Simulation summary

Crystal & System & Theory & Remark & Segregation energy from the same sort of site in bulk RuAl (negative if bound) (most stable site) [eV] \\
\hline
CsCl-type RuAl Σ3 (112)[1-10] symmetric tilt boundary with interstitial O & segregant areal density 1.15 nm^-2 & GGA-PBEsol & not checked against measurements & -0.58 \\